Computed values

transition-state theory on rev-vdW-DF2//r2SCAN+rVV10 predicts that the reaction [C6H17N2Si]* + Ru(EtCp)(NC4H4) → EtCp* + [C6H17N2Si]Ru(NC4H4)* (Ru(EtCp)(NC4H4) = (ethylcyclopentadienyl)(pyrrolyl)ruthenium) at a full inhibitor layer of bis(dimethylamino)dimethylsilane (bound by SiMe2(NMe2)2 → SiC6H17N2* + ½ H2; 1.9 per nm²) on bare Ru(0001) slab (1.57 nm² periodic slab, gas held at 10 Pa) (remark: not checked against measurements; from a constrained structure, not a true saddle; with estimated vibrations) has a log10 of the surface reaction rate constant relative to the adsorbed state, k in s⁻¹, T = 250 °C of -27.1.
transition-state theory with Eckart tunneling on ωB97M-V//ωB97X-D3(BJ) gives the bimolecular gas-phase addition step CH$_{4}$ + OsO$_{4}$ → OsO$_{2}$(CH$_{3}$O)(OH) (remark: not checked against measurements; may be far slower at low pressure) a log₁₀ of the rate coefficient in cm³ molecule⁻¹ s⁻¹ at 100 °C in the high-pressure limit of -37.1, a log₁₀ of the rate coefficient in cm³ molecule⁻¹ s⁻¹ at 200 °C in the high-pressure limit of -32.0, a log₁₀ of the rate coefficient in cm³ molecule⁻¹ s⁻¹ at 300 °C in the high-pressure limit of -28.5 and a log₁₀ of the rate coefficient in cm³ molecule⁻¹ s⁻¹ at 400 °C in the high-pressure limit of -26.0.
r2SCAN+rVV10 gives an inhibitor layer of butanethiol (bound by BuSH + OH* → C4H9S* + H2O) on a-MoO$_{3}$ surface (4.1 OH nm⁻²) representing the native oxide of molybdenum (simulation cell cross-section 1.46 nm²) (remark: this method missed its lab check on layers' densities and losses; one patch of a glass that a learned potential made; this layer may not form) a reaction energy per molecule for raising the grafting density from 0 to 0.7 nm⁻² of -0.06 eV, a reaction energy per molecule for raising the grafting density from 0.7 to 1.4 nm⁻² of -0.30 eV, a reaction energy per molecule for raising the grafting density from 1.4 to 2 nm⁻² of -0.06 eV, a reaction energy per molecule for raising the grafting density from 2 to 2.7 nm⁻² of 0.17 eV and a reaction energy per molecule for raising the grafting density from 2.7 to 3.4 nm⁻² of -0.60 eV.
DD-PBE0 on HSE06 geometries gives a pair made of nitrogen on the oxygen site and the aluminum vacancy in α-aluminium oxide (charge -3, spin 1/2, about C1 symmetry, nucleus: O with 4 Al at 1.83 to 1.97 Å, 2.67 Å from the atom with the most spin) a ¹⁷O A$_{iso}$ of -8.97 MHz, an anisotropic ¹⁷O hyperfine coupling constant b (A∥ = a + 2b) of -2.84 MHz, a ¹⁷O quadrupolar coupling constant C$_{Q}$ of 2.19 MHz and a Voronoi spin population of the atom of 0.016 electrons.
r2SCAN+rVV10 predicts that the reaction GaCH3(g) + H* → GaH(CH3)* (insertion in a surface bond) at a surface In atom on InN(0001):H (H coverage of 3/4 monolayer, surface supercell of 1.30 nm²) (remark: not checked against measurements) has a reactant adsorption energy (negative if bound) of -2.60 eV and an energy of reaction, from isolated reactants to product of -2.08 eV.
scalar-relativistic MP2 predicts that an isolated neutral Be–Ni atom pair (lowest-lying state found, central collision (b = 0), energy in the centre-of-mass frame) (remark: not checked against measurements; far from CCSD(T), as second order isn't enough) has a closest-approach distance at 1 eV of 1.249 Å, a closest-approach distance at 3 eV of 1.182 Å and a closest-approach distance at 10 eV of 1.038 Å.
HSE06 ΔSCF on r2SCAN+rVV10 geometries predicts that a C atom (in C12H33HfN4; bonded to 2 H, N and C; C-N 1.48 Å, C-C 1.51 Å) of reacted Hf(NEtMe)4 (turned into C12H33HfN4 (with H from the slab, on O)) on Si(100)-(2×1), with one OH and one H on each dimer, and every OH on the same side of the row (coverage 0.42 per nm²) (remark: its lab check passed, but had no case like this; other products may be lower) has a binding energy E$_{b}$ of the carbon 1s level with respect to the vacuum level of the surface without adsorbates (calibrated to one measured line) of 290.67 eV.
PBE0-D3(BJ) predicts that the gas-phase reaction In(iPrCp) → In + iPrCp (remark: not checked against measurements; spin-orbit coupling is treated only roughly) has a bond dissociation enthalpy, ΔH_298 of 292.5 kJ mol⁻¹ and a reaction entropy at a temperature of 298 K and a pressure of 1 bar of 136 J/(mol K).
transition-state theory on r2SCAN+rVV10 predicts that the reaction Ru(dmbd)(CO)3 → Ru(dmbd)(CO)2* + CO (Ru(dmbd)(CO)3 = tricarbonyl(2,3-dimethylbutadiene)ruthenium) on amorphous Ta2O5 with 4.7 OH per nm² (1.27 nm² cell, gas at 10 Pa) (remark: not checked against measurements; one patch of a glass that a learned potential made; other bonds change too; the slab has a lower form) has an Arrhenius desorption energy E$_{des}$ of the gaseous product, T = 250 °C of 0.17 eV, a log₁₀ of the Arrhenius prefactor for desorption of the gaseous reaction product, in s⁻¹, at 250 °C of 14.1 and a log10 of the rate coefficient for desorption of the gaseous product in s⁻¹ at 250 °C of 12.5.
binary-encounter-Bethe (BEB) theory on Hartree-Fock orbitals with an ωB97M-V threshold gives gaseous OsO2 (name: osmium dioxide) (remark: not checked against measurements; Hartree-Fock's electronic state may differ from DFT's) a total ionization cross section at an incident electron energy of 100 eV of 6.93 Å², a total ionization cross section at an incident electron energy of 200 eV of 5.96 Å², a total ionization cross section at an incident electron energy of 500 eV of 3.74 Å² and a total ionization cross section at an incident electron energy of 1000 eV of 2.33 Å².
r2SCAN on HSE06 geometries gives Cl on O's site next to a vacancy of O in monoclinic ZrO2 (P21/c) (charge -2, spin 1/2, on the O site with 4 Zr at a mean 2.21 Å and the O site with 3 Zr at a mean 2.09 Å, about C1 symmetry, nucleus: O with 4 Zr at 2.14 to 2.30 Å, 2.3 Å from the atom with the most spin) a Voronoi spin population of the atom of 0.034 electrons.
optB88-vdW//rev-vdW-DF2 predicts that the reaction SiHF* → SiH* + F* on Si-terminated Mo5Si3(110) (remark: not checked against measurements) has a reaction energy with each species adsorbed separately of 0.33 eV.